The reaction Ta-N-H* + BCl3 → Ta-N-BCl2* + HCl (next cycle's ligand exchange; following N-H* + TaCl5 → N-TaCl4* + HCl and then N-TaCl4* + NH3 → N-TaCl3(NH2)* + HCl and then N-TaCl3(NH2)* + NH3 → N-TaCl2(NH2)2* + HCl and then N-TaCl2(NH2)2* + NH3 → N-TaCl(NH2)3* + HCl and then N-TaCl(NH2)3* + NH3 → N-Ta(NH2)4* + HCl; the grafted Ta is bonded to one NH of the surface) on β-Si3N4(0001) with 6.0 NH2 and 6.0 NH per nm² (1.50 nm² cell) was studied in HSE06-D3(BJ)//r²SCAN+rVV10 with a ωB97M-V cluster correction (remark: r2SCAN+rVV10 missed its lab check on barriers), where its forward barrier from the adsorbed state equals 1.07 eV, its ETS relative to the separated reactants equals -1.13 eV, its ΔE‡_rev (from an intermediate) equals 0.88 eV and its largest energy rise from any state to any later state along the reaction coordinate, including product desorption equals 1.53 eV. Within rev-vdW-DF2//r²SCAN+rVV10, the ligand transfer O* + Hacnac → O-H* + acnac* (acnac = 4-iminopent-2-en-2-olate), which hands acnac to a top Al atom (originally bonded to 3 O) on bare amorphous Al2O3 surface (1.11 nm² supercell) (remark: not checked against measurements; one patch of a glass that a learned potential made) is found to have an activation energy Ea, referenced to the adsorbed state of 0.20 eV, a TS energy relative to separated reactants of -1.75 eV, a reverse activation energy of 0.49 eV and an effective barrier, defined as the largest rise from any state to a later state of 0.20 eV. The reaction ZnEt2 → ZnEt* + Et* (dissociative adsorption) on Ti(0001) clean surface (1.19 nm² supercell) was studied in RPBE//r²SCAN+rVV10 (remark: r2SCAN+rVV10 missed its lab check on barriers; its electronic state is in doubt; may bind too weakly, as it quenches the slab's magnetism in r2SCAN+rVV10; r2SCAN+rVV10's magnetism here may be an artefact), where its Ea (relative to the adsorbed state) equals 0.69 eV. Within HSE06-D3(BJ)//r²SCAN+rVV10, the reaction C2H5* → H* + C2H4(g) (β-hydride elimination; the group's β H atom goes to a surface As atom that is bonded to its site) at two atoms of one trimer (As-C2H5 and bare As) on otherwise clean InAs(111)B-2×2 (1.92 nm² supercell) (remark: not checked against measurements; a higher saddle may lie on the way; other bonds change too; the forward barrier counts from a state in which a bond has already changed; the saddle covers only part of the step; the surface rearranged as it relaxed) is found to have an energy barrier measured from the start of the path of 1.90 eV and a reverse activation energy from the adsorbed products of 0.69 eV. Within ωB97M-V//r²SCAN+rVV10 with a CCSD(T) cluster correction, the etch step (*Ge)3GeF + H2O(g) → (*Ge)3Ge(OH) + HF(g) (H2O replacing F) on Ge(111) with a full layer of F, one on each top Ge atom (1.25 nm² supercell) (remark: r2SCAN+rVV10 missed its lab check on barriers) is found to have an activation energy Ea, referenced to the adsorbed state of 0.81 eV, a TS energy relative to separated reactants of 0.27 eV, a reverse activation energy from the adsorbed products of 0.60 eV and a maximum energy climb along the path through desorption, from any state to a later one of 0.81 eV. The etch step (*Si)3SiBr + HCl(g) → (*Si)2SiBrCl + *SiH (HCl breaking the Si-Si back bond) on (111)-oriented silicon in which every top surface atom carries one Br atom (cell area 1.15 nm²) was studied in HSE06-D3(BJ)//r²SCAN+rVV10 (remark: r2SCAN+rVV10 missed its lab check on barriers), where its forward barrier from the adsorbed state equals 3.70 eV, its barrier height relative to the separated reactants equals 3.51 eV, its reverse activation energy equals 1.58 eV and its overall Ea (max. rise from any state to a later state) equals 3.70 eV. Within RPBE//r²SCAN+rVV10, the etch step *RuO3 + *F → RuO3F(g) (the Ru is an adatom, and takes F from the terrace) on Ru(10-10) with a terrace F coverage of 4.4 nm⁻² (0.92 nm² supercell) (remark: not checked against measurements; its electronic state is in doubt; r2SCAN+rVV10's magnetism here may be an artefact; the saddle may be that of another motion) is found to have an activation energy barrier of 0.12 eV and a reverse activation energy from the adsorbed products of 0.38 eV. Within rev-vdW-DF2//r²SCAN+rVV10, the reaction B(C2H5)3(g) + H* → B(C2H5)2* + C2H6(g) (exchange with a surface group; the molecule's C atom bonds to the surface group's H atom, and the rest of the molecule stays on the surface) at a surface N atom on H-covered GaN(000-1) surface (H coverage of 3/4 monolayer, surface supercell of 1.05 nm²) (remark: not checked against measurements) is found to have an Ea (relative to the adsorbed state) of 2.12 eV, a transition state energy with respect to the isolated reactants of 1.52 eV, a reverse activation energy from the adsorbed products of 2.70 eV and an overall barrier height, largest energy difference between any state and a later, higher one, counting desorption of 2.12 eV. Within ωB97M-V//r²SCAN+rVV10, the etch step COF2(g) → COF (on 1 P) + F (on 1 Ga) (COF2 breaking its C-F bond) on bare GaP(110) (1.25 nm² cell) (remark: not checked against measurements; the path starts from an adduct; the saddle covers only a later part of the step) is found to have an activation energy Ea, referenced to the adsorbed state of 0.11 eV, a TS energy relative to separated reactants of -0.53 eV and an effective barrier, defined as the largest rise from any state to a later state of 0.11 eV. The reaction O-SiMe2Cl* + NH3 → O-SiMe2(NH2)* + HCl (co-reactant's ligand exchange; following O-H* + SiMe2Cl2 → O-SiMe2Cl* + HCl; the grafted Si is bonded to one O of the surface) on α-cristobalite SiO2(101) with 4.9 single silanols per nm² (1.63 nm² cell) was studied in RPBE//r²SCAN+rVV10 (remark: r2SCAN+rVV10 missed its lab check on barriers; a higher saddle may lie on the way), where its forward barrier from the adsorbed state equals 1.01 eV, its ETS relative to the separated reactants equals 0.71 eV, its ΔE‡_rev (from an intermediate) equals 0.80 eV and its largest energy rise from any state to any later state along the reaction coordinate, including product desorption equals 1.01 eV. The reaction SiH3* → SiH2* + H* (decomposition of an adsorbed fragment; the group's H moves to a surface Ga atom that is two bonds from its site, and its Si atom bonds to a surface As atom that is three or more bonds from its site) at two bonded surface atoms (Ga-SiH3 and As-H) on otherwise uncovered (110) surface of GaAs (1.35 nm² supercell) was studied in r²SCAN+rVV10 (remark: this method missed its lab check on barriers), where its barrier height equals 1.05 eV and its reverse activation energy equals 0.86 eV. The reaction H2S → SH* + H* (dissociative adsorption) on adsorbate-free rutile TiO2(110) (1.15 nm² supercell) was studied in ωB97M-V//r²SCAN+rVV10 (remark: r2SCAN+rVV10 missed its lab check on barriers; sensitive to the slab's thickness), where its Ea (relative to the adsorbed state) equals 0.29 eV, its transition state energy with respect to the isolated reactants equals -0.49 eV and its reverse activation energy equals 0.51 eV.